Formula & Case & Theory & Rate at which polar phonons scatter holes in the pure crystal at 900 K [per ps] & Seebeck coefficient with 10¹⁹ holes per cm³ at 900 K by AMSET [μV/K] \\
\hline
1T-SnSe2 & temperature: 900, bands: hse06, carriers: holes, doping: 19 & AMSET without the carriers' screening of phonons (r2SCAN's bands fitted to HSE06's, with spin-orbit coupling) & 250.3 & 521 \\